[DFT (PBEsol)] Rh(0 0 1) surface (space group No. 225), 9.5 Å film: electronic DOS in a window of about ±0.2 eV centered on the Fermi energy = 1.499 states/eV per atom
[DFT (PBE)] WSiC2 (space group No. 186): electronic DOS in a window of about ±0.2 eV centered on the Fermi energy = 0.455 states/eV per atom
[r2SCAN meta-GGA] VSe2 (space group No. 164), ultrathin sheet, 4 layers (remark: not the ground state): electronic DOS in a window of about ±0.2 eV centered on the Fermi energy = 0.421 states/eV per atom, spin polarization near EF = 42.39 %, largest atomic spin magnetic moment = 1.098 μ_B
[LDA+SOC] δ-WN (space group P-6m2): electronic DOS in a window of about ±0.2 eV centered on the Fermi energy = 0.523 states/eV per atom, mean Fermi velocity ⟨vF⟩ = 6.657 10⁵ m/s